Q: What does r2SCAN+rVV10 give for BaYAgSe3 [Cmcm, orthorhombic] (at 300 K)?
A: The frequency below which heat is carried in 100 nm grains (50%) is 46 cm-1 and the frequency below which heat is carried in 100 nm grains (90%) is 116 cm-1.

Q: What does r2SCAN+U give for Ni2SiO4 [Fd-3m, cubic] (at 300 K)?
A: The frequency below which heat is carried (50%) is 91 cm-1 and the frequency below which heat is carried (90%) is 208 cm-1.

Task: estimate the HSE06 result for MgZn3Se4 [P-43m, cubic].
Answer: electronic permittivity 5.55, refractive index 2.36, birefringence 0.000, reflectance below the gap 0.163 and electronic polarisability 27.2 Å³ per formula unit

Task: estimate the r2SCAN + SOC result for n-type carriers in HgZnS2 [I-42d, tetragonal].
Answer: Seebeck coefficient at 300 K (doping 1e+18 per cm³) -226 μV/K, Seebeck coefficient at 300 K (doping 1e+19 per cm³) -79 μV/K and Seebeck coefficient at 300 K (doping 1e+20 per cm³) -24 μV/K

Q: What does HSE06 + SOC give for holes in dehydroxylated pyrophyllite (Al2Si4O11) [P-1] (remark: The holes are so heavy that they may hop rather than move in bands, which the calculation assumes)?
A: The highest power factor over relaxation time (300 K) is 5.4 ×10¹⁰ W/(m K² s), the highest power factor over relaxation time (600 K) is 4.7 ×10¹⁰ W/(m K² s) and the highest power factor over relaxation time (900 K) is 3.6 ×10¹⁰ W/(m K² s).

Q: What does r2SCAN+U give for NiCO4 [P2_1, monoclinic] (remark: without LO-TO splitting)?
A: The highest zone-center phonon is 1622 cm⁻¹.

Task: estimate the r2SCAN and HSE06 result for K4CuV5O15Cl [P4].
Answer: strongest infrared line 696 cm-1, strongest infrared line's intensity 7793 km/mol, total infrared intensity 23839 km/mol and highest polar longitudinal frequency 1060 cm-1

Q: What does r2SCAN + SOC give for positive charge carriers (holes) in Cu2GaAlO4 [P-3m1, trigonal]?
A: The highest power factor over relaxation time (300 K) is 57 ×10¹⁰ W/(m K² s), the highest power factor over relaxation time (600 K) is 86 ×10¹⁰ W/(m K² s) and the highest power factor over relaxation time (900 K) is 100 ×10¹⁰ W/(m K² s).

Q: What does r2SCAN give for CuMoO4 [P-1] (at 600 K)?
A: The frequency below which heat is carried (50%) is 63 cm-1 and the frequency below which heat is carried (90%) is 281 cm-1.

Q: What does r2SCAN give for Cu2MnGeTe2S2 [C2, monoclinic]?
A: The isochoric specific heat at 298 K is 0.326 J/(g K).

Task: estimate the r2SCAN result for HfNb2C3 [P-3m1, trigonal].
Answer: rms displacement at 298 K (Hf, c) 0.050 Å, rms displacement at 298 K (Hf, perpendicular to c) 0.046 Å, rms displacement at 298 K (Nb, c) 0.050 Å, rms displacement at 298 K (Nb, perpendicular to c) 0.053 Å, rms displacement at 298 K (C, c) 0.057 Å and rms displacement at 298 K (C, perpendicular to c) 0.058 Å

Task: estimate the r2SCAN+rVV10 result for In2CrTe4 [P-3m1, trigonal] (at 300 K).
Answer: median free path (heat carriers) 33 nm, median speed (heat carriers) 1.4 km/s and median lifetime (heat carriers) 21 ps

Task: estimate the r2SCAN+rVV10 and r2SCAN result for La3Au3Bi4 [I-43d, cubic].
Answer: mean electronic permittivity 28.42

Q: What does r2SCAN give for GdBi2O4Br [P4/mmm, tetragonal]?
A: The vibrational free energy (50 K) is 45 meV/atom, the vibrational free energy (100 K) is 42 meV/atom, the vibrational free energy (200 K) is 25 meV/atom, the vibrational free energy (298 K) is 0.0 meV/atom, the vibrational free energy (600 K) is -118 meV/atom and the vibrational free energy (1000 K) is -333 meV/atom.

Task: estimate the r2SCAN + SOC result for positive charge carriers (holes) in Ca2ZnBi2 [Cmc2_1, orthorhombic] (remark: The undoped crystal's own electrons and holes change the coefficient by 10 μV/K or more up to 10¹⁹ per cm³ at 300 K, up to 10²⁰ at 600 K and up to 10²⁰ at 900 K, and the second set's often at heavier doping and lower temperature too. Those values, of which some even have their sign reversed, hang on the overlap, and on giving electrons and holes the same relaxation time. r2SCAN can close a real gap. HSE06 gives these bands no gap).
Answer: highest power factor over relaxation time (300 K) 1.8 ×10¹⁰ W/(m K² s), highest power factor over relaxation time (600 K) 6.2 ×10¹⁰ W/(m K² s) and highest power factor over relaxation time (900 K) 12 ×10¹⁰ W/(m K² s)

Task: estimate the HSE06 result for Cu2ZnSnS4 [P-42c, tetragonal].
Answer: electronic permittivity 7.05, refractive index 2.65, birefringence 0.016, reflectance below the gap 0.205 and electronic polarisability 25.3 Å³ per formula unit
Experimentally, Cu2ZnSnS4 (I-4) has an electronic permittivity of 6.95 (Sellmeier extrapolation to infinite wavelength, spectroscopic ellipsometry) and a refractive index of 2.694 (at 1549.8 nm, 300 K, spectroscopic ellipsometry).

Q: What does r2SCAN give for Ca5Ge2P6 [Pbam, orthorhombic] (remark: without LO-TO splitting)?
A: The highest zone-center phonon is 366 cm⁻¹.

Task: estimate the r2SCAN result for Pb2MgWO6 [Pnma, orthorhombic].
Answer: static dielectric constant 66.5
In the lab, it shows a static permittivity of 140 (ceramic, 298 K, approximate value).

Q: What does r2SCAN give for AlB2-type TiB2 (at 300 K) (remark: metallic, and in good metals electrons carry most of the heat; the lattice part leaves out scattering by electrons, so may be too high)?
A: The electronic thermal conductivity by Wiedemann Franz at 300 K is 110 W/(m K), the lattice thermal conductivity is 140 W/(m K), the isotopically pure lattice thermal conductivity is 160 W/(m K), the lattice thermal conductivity in 100 nm grains is 39 W/(m K), the lattice thermal diffusivity is 49 mm²/s, the isochoric heat capacity is 2.83 MJ/(m³ K) and the heat capacity weighted anharmonic linewidth percent of frequency is 0.33.
In experiments on it, the thermal conductivity is 64.4 W/(m K) (AlB2 type).

Task: estimate the r2SCAN+rVV10 result for HfCl4 [P2/c, monoclinic] (at 300 K).
Answer: frequency below which heat is carried in 100 nm grains (50%) 28 cm-1 and frequency below which heat is carried in 100 nm grains (90%) 120 cm-1

Q: What does r2SCAN give for CdAl4Sb4S [R3m, rhombohedral] (remark: signs depend on the cell's orientation)?
A: The second-harmonic coefficient (d33) is -64.8 pm/V, the second-harmonic coefficient (d22) is 40.5 pm/V and the second-harmonic coefficient (d31) is 30.6 pm/V.

Q: What does r2SCAN + SOC give for Hg4Se3S [Pmn2_1, orthorhombic] (remark: The undoped crystal's own electrons and holes change the coefficient by 10 μV/K or more up to 10¹⁹ per cm³ at 300 K, up to 10²⁰ at 600 K and up to 10²⁰ at 900 K, and the second set's often at heavier doping and lower temperature too. Those values, of which some even have their sign reversed, hang on the gap, and on giving electrons and holes the same relaxation time. r2SCAN usually makes a gap too narrow. HSE06 gives these bands a gap of 0.01 eV)?
A: The undoped conductivity over relaxation time (c, 300 K) is 0.64 ×10¹⁸ per Ω m s, the undoped conductivity over relaxation time (c, 600 K) is 1.9 ×10¹⁸ per Ω m s and the undoped conductivity over relaxation time (c, 900 K) is 3.6 ×10¹⁸ per Ω m s.

Task: estimate the HSE06 + SOC result for n-type carriers in glaserite-type K3ScV2O8.
Answer: Seebeck coefficient at 900 K (doping 1e+18 per cm³) -754 μV/K, Seebeck coefficient at 900 K (doping 1e+19 per cm³) -555 μV/K, Seebeck coefficient at 900 K (doping 1e+20 per cm³) -358 μV/K and Seebeck coefficient at 900 K (doping 1e+21 per cm³) -170 μV/K

Task: estimate the r2SCAN and r2SCAN+rVV10 result for Cs2ZnI4 [Pnma, orthorhombic].
Answer: highest polar longitudinal frequency 194 cm-1

Task: estimate the r2SCAN result for Rb2Al2Si3O10 [Fdd2].
Answer: electron Frohlich coupling 5.17, electron polaron binding 177 meV, electron polaron mass 2.0 m_e, hole Frohlich coupling 13.9 and mean longitudinal polar phonon 32 meV

Q: What does r2SCAN give for Ba3Nb6Si4O26 [P-62m, hexagonal]?
A: The energy above hull is 0.0 meV/atom, the cohesive energy is 6.62 eV/atom and the density is 4.55 g/cm³.

Task: estimate the r2SCAN result for Y2Si2O7 [Pnma] (at 600 K).
Answer: lattice thermal conductivity within one 100 nm grain (a) 2.2 W/(m K), lattice thermal conductivity within one 100 nm grain (b) 2.8 W/(m K) and lattice thermal conductivity within one 100 nm grain (c) 2.5 W/(m K)

Q: What does r2SCAN give for Mg3CdTe4 [P-4m2]?
A: The Frohlich mass (hole) is 0.87 m_e and the Frohlich mass (electron) is 0.19 m_e.

Task: estimate the HSE06 + SOC result for n-type carriers in ABW-type LiZnPO4·H2O.
Answer: Seebeck coefficient at 600 K (doping 1e+18 per cm³) -502 μV/K, Seebeck coefficient at 600 K (doping 1e+19 per cm³) -306 μV/K and Seebeck coefficient at 600 K (doping 1e+20 per cm³) -130 μV/K

Task: estimate the r2SCAN result for w-BN [P6_3mc, hexagonal] (remark: signs depend on the cell's orientation).
Answer: Pockels coefficient (r33) 0.39 pm/V, Pockels coefficient (r13) -0.10 pm/V and Pockels coefficient (r51) -0.03 pm/V

Q: What does r2SCAN give for CuNO3 [R-3c]?
A: The rms displacement at 298 K (Cu, c) is 0.119 Å, the rms displacement at 298 K (Cu, perpendicular to c) is 0.123 Å, the rms displacement at 298 K (N, c) is 0.119 Å, the rms displacement at 298 K (N, perpendicular to c) is 0.102 Å, the rms displacement at 298 K (O, c) is 0.138 Å and the rms displacement at 298 K (O, perpendicular to c) is 0.114 Å.

Q: What does r2SCAN + SOC give for AgCuIn2Sn2S8 [Imm2] (remark: The undoped crystal's own electrons and holes change the coefficient by 10 μV/K or more up to 10¹⁸ per cm³ at 600 K and up to 10¹⁹ at 900 K, and the second set's often at heavier doping and lower temperature too. Those values, of which some even have their sign reversed, hang on the gap, and on giving electrons and holes the same relaxation time. r2SCAN usually makes a gap too narrow. HSE06 gives these bands a gap of 1.38 eV)?
A: The undoped Seebeck coefficient (600 K) is -455 μV/K and the undoped Seebeck coefficient (900 K) is -331 μV/K.